We ran HSE06-D3(BJ)//r²SCAN+rVV10 on the reaction Ru(tmm)(CO)3 → Ru(tmm)(CO)2* + CO (Ru(tmm)(CO)3 = tricarbonyl(trimethylenemethane)ruthenium) at a full inhibitor layer of (dimethylamino)trimethylsilane (bound by SiMe3(NMe2) + H* → SiC3H9* + C2H7N; 2.7 per nm²), less one molecule per cell, on amorphous MoO3 with 4.1 OH per nm² (a model of molybdenum's native oxide) (1.46 nm² cell) (remark: not checked against measurements; one patch of a glass that a learned potential made) and found that its energy of the adsorbed products relative to the separated reactants is 0.40 eV and its energy of the separated products relative to the separated reactants is 0.59 eV. When the reaction MeSH → SMe* + H* (by S-H scission; MeSH = methanethiol) on a-Al2O3 slab with 7.2 surface OH per nm² (1.11 nm² cell) is calculated with optB88-vdW//r²SCAN+rVV10 (remark: not checked against measurements; one patch of a glass that a learned potential made; the slab has a lower form), the energy of the adsorbed products relative to the separated reactants is -0.42 eV.